First-principles data

Crystal, System, Theory, Remark, Result
vacuum-separated Hf0.5Zr0.5O2 (001) slab containing 2 cation layers and constructed from the monoclinic structure (space group P21/c), "clean surfaces, Hf and Zr occupying alternate lattice planes", r2SCAN+rVV10, not checked against measurements; it may have no barrier to the lower form; only metastable, average bond length of 2-fold coordinated O at the surface with the higher vacuum level 2.04 Å; mean atoms-in-molecules (AIM) charge per O atom bonded to 2 cations at the face whose vacuum level lies higher -1.28 e; average bond length of 3-fold coordinated O at the surface with the higher vacuum level 2.03 Å; mean atoms-in-molecules (AIM) charge per O atom bonded to 3 cations at the face whose vacuum level lies higher -1.28 e; average bond length of 4-fold coordinated O at the surface with the higher vacuum level 2.21 Å; mean atoms-in-molecules (AIM) charge per O atom bonded to 4 cations at the face whose vacuum level lies higher -1.34 e
a free-standing (100) film of 6 cation layers cut from antipolar orthorhombic (Pbca) HfO2, "indexed on a 10.0 × 5.2 × 5.0 Å cell, at +1.5% biaxial strain, bare", r2SCAN+rVV10, not checked against measurements; it may have no barrier to the lower form; only metastable, mean d(M–O_2c) at the surface 1.97 Å; average Bader charge on surface O atoms bonded to 2 cations -1.22 e; mean d(M–O_4c) at the surface 2.23 Å; average Bader charge on surface O atoms bonded to 4 cations -1.37 e
Pca2_1 ZrO2 (111) slab in vacuum (8 cation layers), "polar c axis, OH⁻ groups added to the positive face and H⁺ ions to the negative face, 1 of each per 46 Å² surface cell", r2SCAN+rVV10, not checked against measurements, ⟨M–O⟩ bond length of 2-coordinated O at the negative polar (P⁻) termination 2.01 Å; average partial charge (Bader) of O with cation coordination number 2 at the negative polar surface -1.28 e; ⟨M–O⟩ bond length of 3-coordinated O at the negative polar (P⁻) termination 2.16 Å; average partial charge (Bader) of O with cation coordination number 3 at the negative polar surface -1.34 e; ⟨M–O⟩ bond length of 4-coordinated O at the negative polar (P⁻) termination 2.19 Å; average partial charge (Bader) of O with cation coordination number 4 at the negative polar surface -1.34 e